r2SCAN molecular dynamics gives the recoil ejection of H from the surface of fully H-terminated Si(111) surface dosed with a further 5.2 H atoms per nm² (kick along the outward normal to the H atom, which has 1 H-Si bond to the surface and is outermost, 1.15 nm² cell at 0 K, one trajectory after a recoil of 4.29 eV) a maximum restoring force F_max on H of 2.73 eV/Å, a displacement of H along the outward surface normal at the maximum restoring force of 1.15 Å, an angle between the flight direction and the surface normal as the H comes clear of 90 degrees, an in-plane Ek of the H recoil as it escapes the surface of 0.21 eV, a total kinetic energy of the slab atoms at the moment the H comes clear of 0.12 eV and a greatest atomic displacement in the substrate at the instant the recoiling H escapes of 0.58 Å.